Au1 Ba2 P1 (space group Fm-3m) by r2SCAN+rVV10 => formation energy -1.06 eV/atom
Cu1 Ge2 Ta5 (space group I4/mcm) by r²SCAN => formation energy -0.24 eV/atom
Cs3 Cu1 O3 (space group C2/m) by r2SCAN+U => formation energy -1.14 eV/atom
Be7 C2 N2 (space group P-4m2) by r²SCAN => formation energy -0.62 eV/atom
BiO2 (space group C2/c) by r²SCAN => formation energy -1.10 eV/atom
Hf4 In1 S7 (space group R-3m) by r2SCAN+rVV10 => formation energy -1.57 eV/atom
Be1 Ge1 Li2 S4 (space group Pc) by r²SCAN => formation energy -1.09 eV/atom
B4 Mg1 Y1 (space group Cmmm) by r²SCAN => formation energy -0.46 eV/atom
Ca1 Li1 Sn1 (space group P63/mmc) by PBEsol => formation energy -0.55 eV/atom
HfSnO4 (space group Pmc21) by PBE0 => formation energy -2.54 eV/atom
Au4 Mg3 Zn1 (space group P4/mmm) by r²SCAN => formation energy -0.52 eV/atom
As1 Hg1 Li1 S4 (space group I-4) by r2SCAN+rVV10 => formation energy -0.42 eV/atom
F6 Hg2 K1 (space group R32) by PBEsol => formation energy -1.61 eV/atom
Mg2Ga2(CN2)5 (space group P-1) by r2SCANh => formation energy -0.32 eV/atom
LiTiZn2 (space group Fm-3m) by PBEsol => formation energy -0.12 eV/atom
LaSb2O (space group Pmn21) by r²SCAN => formation energy -1.74 eV/atom
lead palladium oxide (PbPdO2) (space group I4/mmm) by r²SCAN => formation energy -0.89 eV/atom
FeB-type zirconium monogermanide by r²SCAN => formation energy -0.88 eV/atom
Cl3 K1 Tl2 (space group Cmmm) by r²SCAN => formation energy -1.52 eV/atom
Mg2 Mo1 O12 Re2 (space group Pbcn), NM calculation by r²SCAN => formation energy -2.19 eV/atom
Be1 Sb3 Ti5 (space group P63/mcm), NM calculation by r2SCAN+rVV10 => formation energy -0.60 eV/atom
Ca5 Te8 Y3 (space group P4/mmm) by r2SCAN+rVV10 => formation energy -1.78 eV/atom
As2S3 (space group Ia-3) by r2SCAN+rVV10 => formation energy -0.08 eV/atom [expt.: As2S3 (orpiment, P21/c): formation enthalpy = -96.2 kJ/mol, or -0.199 eV/atom (298.15 K)]
In3 O6 Sn1 (space group Ia-3) by r²SCAN => formation energy -1.73 eV/atom